formula; symmetry; case; method; remark; result
hexagonal Ru; P63/mmc, #194; Ni impurity; optB86b-vdW on r2SCAN geometries; the same calculation in r2SCAN missed its lab check on differences between solutes; equilibrium activation energy for diffusion by the vacancy mechanism, relative to its most stable site 4.81 eV
cubic intermetallic PtAl2; Fm-3m, #225; 0.2 atomic percent excess aluminum; RPBE + dilute-defect thermodynamics; the same calculation in r2SCAN missed its lab check on diffusion in compounds; "effective activation energy for Al vacancy-mediated diffusion at 300 °C (formation + migration) 3.09 eV; total effective activation energy for diffusion by vacancy pairs (divacancies) at 300 °C, formation plus migration 3.81 eV; total effective activation energy Q for diffusion by Al_i at 300 °C, sum of interstitial formation and migration terms 1.35 eV; total effective activation energy Q for diffusion by Pt_i at 300 °C, sum of interstitial formation and migration terms 3.71 eV"
SiH4 adsorbate on Ni-terminated δ-Ni2Si(100) (lattice axes b < a < c); -; -; r2SCAN+rVV10//rev-vdW-DF2; the same calculation in rev-vdW-DF2 missed its lab check on binding energies; "harmonic free energy of adsorption at 10 Pa and 200 °C -0.89 eV; harmonic free energy of adsorption at 10 Pa and 300 °C -0.66 eV; harmonic free energy of adsorption at 10 Pa and 400 °C -0.43 eV"
the aqueous cleavage of the Ga-P bond of GaCl2(H2O)-PH2 (a cluster model of GaP) by H3PO4; -; 3 further explicit waters, etchant at 1 mol/L, a path on which the metal first binds the new group; B3LYP-D4/C-PCM; "this method missed its lab check; the metal has fewer neighbors than in many solids, so may react far more easily than its film; the metal may hold too few waters; ωB97M-V's barriers on metals are below measured ones"; free energy rise between the two structures that determine the ωB97M-V barrier (25 °C) 37.3 kJ/mol
tetragonal iridium oxide (IrO2); P42/mnm, #136; Cu substituting for O (CuO), element-rich limits at μi = μi(pure element) or where a vacancy formation energy reaches zero, other compounds neglected; r2SCAN; "not checked against measurements; a structure wasn't relaxed in its final electronic state"; "Cu impurity formation energy in the Ir-rich limit, referenced to bulk Cu 3.43 eV; Cu impurity formation energy in the O-rich limit, referenced to bulk Cu 4.86 eV"
the gas-phase ligand exchange WF6 + SiH(CH3)3 → WHF5 + SiF(CH3)3; -; -; CCSD(T)//ωB97X-D3(BJ); not checked against measurements; ΔrH(298 K) 12.2 kJ/mol
gaseous methoxo(methyl)bis(methylcyclopentadienyl)zirconium (Zr(MeCp)2Me(OMe)); -; Zr atom (bonded to O and 11 C), single molecule in vacuum; r2SCAN on r2SCAN+rVV10 geometries; -; "ground-state Bader charge of Zr 2.19 e; Bader atomic charge q(Zr) in the core-hole final state, hole charge counted 2.03 e"
adsorbate-free CoO(100); -; ligand transfer O* + SF4 → O-SF3* + F*, which hands F to a top Co atom (originally bonded to 5 O), 1.42 nm² supercell; rev-vdW-DF2//r2SCAN+rVV10; "not checked against measurements; a surface atom is also pulled from its site"; adsorption energy before reaction (negative if bound) -1.97 eV
Ge; -; Ga–vacancy pair (VGe–GaGe), total magnetic moment 1 μB for q = -2 and 0 μB for q = -3; HISS + one-dimensional multiphonon theory with HSE06 coupling; "other routes probably dominate; such values missed their lab check badly, and real capture can be far faster"; electron capture cross-section σn at 300 K via direct multiphonon emission, defect charge q = -2 before capture 7e-17 cm²
cubic intermetallic RuAl; Pm-3m, #221; Ar in an interstitial position (Ar_i), ground-state configuration, Ar adjacent to 4 Al and 4 Ru; r2SCAN; -; "QTAIM atomic charge q(Ar) -0.50 e; Bader atomic volume of argon 13.5 Å3"
ZrO2 (polar orthorhombic, No. 29) doped with In and Nb on 12.5% and 12.5% of the cation sites respectively; -; zero stress, single Zr24In4Nb4O64 SQS, single domain, axis 1 ∥ long axis, axis 3 ∥ P (fluorite reference); r2SCAN+rVV10; -; "clamped-ion piezoelectric constant e33 0.64 C/m²; internal-relaxation part of the piezoelectric stress coefficient e33 -2.57 C/m²; C33 at fixed internal atomic coordinates 418 GPa"
InGaZnO4 (R3m) with Ti on 6.25% of the Zn sites (7.7×10²⁰ cm⁻³); -; crystal with Ga and Zn in separate layers, periodic array of neutral dopants, at the undoped r2SCAN lattice, no spin-orbit coupling; TASK on r2SCAN geometries; not checked against measurements; "Fermi energy measured from the bottom of the conduction band for rigid filling of the undoped host bands with as many electrons 1.326 eV; D(EF) for rigid bands of the pure host at matched electron density 2.2e+21 per eV per cm³"